Simulation summary

- hydroxylated α-cristobalite SiO2(101) (single silanols, 4.9 OH/nm²), band of the Si-O stretch of OH bonded to Si (mixed with the motion of the slab's own bonds; the higher in wavenumber of 2 such; 2 modes per cell) at the reacting site after the step O-H* + SiMe3(NC4H8) → O-SiMe2(NC4H8)* + CH4, supercell cross-section 1.6 nm²: r2SCAN+rVV10 (remark: such values missed their lab check in r2SCAN+rVV10; the product may have lower forms) harmonic wavenumber of the band's lowest mode 969 cm-1, harmonic wavenumber of the band's highest mode 975 cm-1
- clean p(2×2)-reconstructed Si(100) surface with asymmetric dimers, band of the rock of CH3 bonded to N (mixed with the bend of CH bonded to two C and Hf; antisymmetric N-C stretch of CH3 bonded to N; the 2nd highest in wavenumber of 3 such; 8 modes per cell) at the reacting site after the step HfCp(NMe2)3 → Hf(C5H5)(NMe2)2* + NMe2*, supercell cross-section 1.2 nm²: r2SCAN+rVV10 (remark: the product may have lower forms) harmonic wavenumber of the band's lowest mode 1083 cm-1, harmonic wavenumber of the band's highest mode 1173 cm-1
- β-Si3N4(0001) with 6.0 NH2 and 6.0 NH per nm², band of the scissor of NH2 bonded to Hf (mixed with the scissor of NH2 bonded to Hf and Si; scissor of NH2 bonded to Si; 2 modes per cell) at the reacting site before the step N-HfCl(NH2)2* + NH3 → N-Hf(NH2)3* + HCl (earlier: HfCl4 binds at N-H and loses Cl as HCl, then NH3 replaces the grafted group's Cl with NH2, releasing HCl (twice)), 1.5 nm² cell: r2SCAN+rVV10 (remark: such values missed their lab check in r2SCAN+rVV10) harmonic wavenumber of the band's lowest mode 1539 cm-1, harmonic wavenumber of the band's highest mode 1549 cm-1, harmonic wavenumber (as seen by a field normal to the surface) 1549 cm-1, harmonic wavenumber (as seen by a field parallel to the surface) 1540 cm-1